Simulation summary

compound, space group, system, method, result
TaNbAsP, Imm2, "(010) surface, 5.1 Å film", GGA-PBE, mean distance to the nearest neighbour 2.520 Å; distance between the film's outermost nuclei 3.417 Å; shortest distance between two atoms 2.463 Å
hcp Co, P63/mmc, "(10-10) surface, 10.8 Å film", GGA-PBE, mean distance to the nearest neighbour 2.449 Å; distance between the film's outermost nuclei 9.204 Å; shortest distance between two atoms 2.426 Å
MgO (magnesium oxide), F-43m, "(110) slab, 6.4 Å film", LDA, mean distance to the nearest neighbour 1.893 Å; distance between the film's outermost nuclei 4.707 Å; shortest distance between two atoms 1.859 Å
AlN, F-43m, "(110) surface, 7.7 Å film", GGA-PBEsol, mean distance to the nearest neighbour 1.844 Å; distance between the film's outermost nuclei 6.178 Å; shortest distance between two atoms 1.788 Å
Ca2Ge2Se3Te3(010) surface, Cm, 7.2 Å film, GGA-PBEsol, mean distance to the nearest neighbour 2.654 Å; distance between the film's outermost nuclei 5.987 Å; shortest distance between two atoms 2.427 Å
Cu, Fm-3m, "(110) surface, 3.8 Å film", GGA-PBEsol, mean distance to the nearest neighbour 2.435 Å; distance between the film's outermost nuclei 2.403 Å; shortest distance between two atoms 2.403 Å
CdSnS2, P4/mmm, "(110) surface, 5.6 Å film", GGA-PBEsol, mean distance to the nearest neighbour 2.600 Å; distance between the film's outermost nuclei 3.003 Å; shortest distance between two atoms 2.560 Å
CuTeBr, Fddd, "nanosheet, 1 layer", PBE+D3(BJ), mean distance to the nearest neighbour 2.507 Å; height between the outermost atoms 3.232 Å; lattice constant a 5.163 Å; lattice constant b 21.74 Å
AuCu2Sn(100) surface, Ama2, 6.7 Å film, GGA-PBE, mean distance to the nearest neighbour 2.668 Å; distance between the film's outermost nuclei 5.021 Å; shortest distance between two atoms 2.561 Å
GeSb2S2Te2, R3m, "nanosheet, 1 layer", rev-vdW-DF2, mean distance to the nearest neighbour 2.802 Å; height between the outermost atoms 10.75 Å; lattice constant a 4.047 Å
W2MoSiGe5(001) surface, C2, 6.7 Å film, GGA-PBEsol, mean distance to the nearest neighbour 2.555 Å; distance between the film's outermost nuclei 4.813 Å; shortest distance between two atoms 2.441 Å
2H-molybdenum ditelluride, -, "nanosheet, 1 layer", rev-vdW-DF2, mean distance to the nearest neighbour 2.736 Å; height between the outermost atoms 3.632 Å; lattice constant a 3.544 Å
alpha-tantalum(110) surface, -, 11.6 Å film, GGA-PBEsol, mean distance to the nearest neighbour 2.779 Å; distance between the film's outermost nuclei 9.082 Å; shortest distance between two atoms 2.764 Å
CoPdSi2(100) surface, P21, 13.8 Å film, GGA-PBEsol, mean distance to the nearest neighbour 2.363 Å; distance between the film's outermost nuclei 12.23 Å; shortest distance between two atoms 2.284 Å
InGa2Al2As5(100) surface, I-4m2, 4.1 Å film, GGA-PBEsol, mean distance to the nearest neighbour 2.423 Å; distance between the film's outermost nuclei 3.149 Å; shortest distance between two atoms 2.393 Å
Pd (palladium), -, "(001) slab, 11.7 Å film", r²SCAN, mean distance to the nearest neighbour 2.751 Å; distance between the film's outermost nuclei 9.705 Å; shortest distance between two atoms 2.747 Å